Calculated properties

AlGaS3 [Cm] by DFT (PBEsol) → conduction-band effective mass 0.58 m_0
GaAlO3 [Cm], +0.8% biaxial strain in the (001) plane by DFT (PBE) → conduction-band effective mass 0.30 m_0
O6PbSrTi2 [P4mm] by DFT (PBE) (remark: doubtful) → conduction-band effective mass 0.66 m_0
H4Li2Pt [I4/mmm] by DFT (PBEsol) → conduction-band effective mass 0.35 m_0
Cu2GaAlO4 [C2/m] by DFT (PBE) → conduction-band effective mass 0.51 m_0
CuGaO8W2 [P2], (100) plane strained biaxially by +1.5% by DFT (PBEsol) (remark: doubtful) → conduction-band effective mass 1.47 m_0
CaO6SrZr2 [P4/mmm] by BLYP → conduction-band effective mass 0.54 m_0
ordered SnS1.75Se0.25 [P3m1], ε_[0001] = +1.5%, uniaxial by PBE+D3(BJ) → conduction-band effective mass 0.37 m_0
As2GeOSi [P21] by rSCAN → conduction-band effective mass 0.37 m_0
W3MoS6Se2 [P3m1], +1.5% uniaxial strain along [11-20] by GFN1-xTB (tight binding) → conduction-band effective mass 0.85 m_0
ClO4Rb [F-43m] by DFT (PBE) → conduction-band effective mass 0.59 m_0
2H-SiC [P63mc], +1.5% shear strain between [1-100] and [0001] by DFT (PBEsol) → conduction-band effective mass 0.35 m_0; vs lab value: unstrained SiC (phase not stated): electron mass = 0.6 m_e (mean value)